Calculated properties

crystal & space group & theory & result \\
\hline
alluaudite-type AgMn3(H2AsO4)(AsO4)2 & - & r2SCAN+U & E_f -1.6 eV atom⁻¹ \\
Ta4GaC2P & P-6m2, no. 187 & DFT-r2SCAN & principal EFG component V_zz at the P site -0.30 ×10²¹ V/m²; asymmetry parameter of the electric field gradient at P 0.00 \\
RbNa2MnS4 & I-42m, no. 121 & r2SCAN+rVV10 & net spin moment 0.0 μB/atom \\
Ta10W & C2/m & DFT-r2SCAN & E_f 0.0 eV atom⁻¹ \\
MnSb2F12 & P-1, no. 2 & r2SCAN+U+rVV10 & stiffness coefficient c11 38.1 GPa; stiffness coefficient c12 6.8 GPa; stiffness coefficient c13 13.7 GPa; stiffness coefficient c22 37.6 GPa; stiffness coefficient c23 14.5 GPa; stiffness coefficient c33 48.9 GPa \\
K2PaTaO6 & P4mm, no. 99 & DFT-r2SCAN & theoretical minimum direct energy gap 3.53 eV; theoretical E_g (with SOC) 3.27 eV \\
TlAgMoO4 & P21/m, no. 11 & DFT-r2SCAN & V/N 19 Å³ per atom \\
Nb5Ga3B & P63/mcm, no. 193 & DFT-r2SCAN & V/N 16 Å³ per atom \\
ordered ScTe0.5Se0.375S0.125 & R-3m, no. 166 & DFT-r2SCAN & plasma energy ħω_p 1.72 eV; root-mean-square Fermi velocity 2.48 ×10⁵ m/s; bulk resistivity × electron mean free path 44.2 ×10⁻¹⁶ Ω m²; minimum plasma frequency 1.11 eV; Drude plasma energy (maximum over directions) 1.96 eV; product of bulk resistivity and mean free path (ρ_0λ) along the optimal axis 35.2 ×10⁻¹⁶ Ω m² \\
Sc3Zr2S8 & C2/m & DFT-r2SCAN & ratio of absorption cross-section to particle volume for a small sphere suspended in water at wavelengths of 400 to 700 nm 6.2 μm²/μm³; ratio of absorption cross-section to particle volume for a small sphere suspended in water at wavelengths of 700 to 1350 nm 3.7 μm²/μm³ \\
Cs2BiGaBr6 & I4/m, no. 87 & r2SCAN+rVV10 shifted to the HSE06 gap & refractive index in the long-wavelength limit 2.46; clamped-ion dielectric permittivity ε(∞) 6.04; index of refraction at 589 nm 2.99; long-wavelength birefringence 0.062; birefringence at 589 nm 0.109; direct absorption edge (α = 1 μm⁻¹) 1.15 eV \\
TlAc(SeO3)2 & R-3, no. 148 & r2SCAN shifted to the HSE06 gap & index of refraction at 589 nm for light polarized perpendicular to the c-axis 1.97; refractive index at 589 nm for light polarized along c 1.81 \\